Computed values

compound, space group, case, functional, remark, result
CdB2GeO6, R-3, "Sb substituting for Cd, 1 in 4", DFT-r2SCAN, -, lattice constant a 4.722 Å; lattice constant c 15.55 Å; mean distance from the doped site to its 6 nearest neighbours 2.356 Å; change in volume per atom 3.254 %
MnFe7, P4/mmm, "Ti-for-Mn substitution, 1 in 4", DFT-PBEsol, doubtful, lattice constant a 3.951 Å; lattice constant c 5.589 Å; mean distance from the doped site to its 8 nearest neighbours 2.454 Å; change in volume per atom 1.055 %
TiCoSn, Pnma, "Cd substituting for Sn, 1 in 8", DFT-r2SCAN, -, lattice constant a 8.302 Å; lattice constant b 4.091 Å; lattice constant c 5.934 Å; mean distance from the doped site to its 10 nearest neighbours 2.830 Å; change in volume per atom -0.236 %
InSn5, -, "(010) film, about 14 Å thick ({110} on the underlying tetragonal axes)", DFT-PBEsol, -, lattice constant a 4.227 Å; lattice constant b 5.075 Å; mean distance to the nearest neighbour 3.143 Å; height between the outermost atoms 11.95 Å